Simulation summary

We ran MVS on a (001)-oriented Ta4SiSe8 surface in F-43m (5.2 Å thick layer) and found that its calculated band gap is 0.0 eV.
When a (110)-oriented Zr3PdZn2 surface in P4/mmm (9.4 Å thick layer) is calculated with r2SCAN meta-GGA, the calculated band gap is 0.0 eV.
When SrAu2Al2 in I4/mmm is calculated with r2SCAN+SOC, the calculated band gap is 0.0 eV.
When gamma-Sn3N4 is calculated with HSE06 hybrid DFT, the calculated band gap is 1.6 eV. In the lab, it shows a band gap of 1.6 eV (γ, spinel, direct, approximate).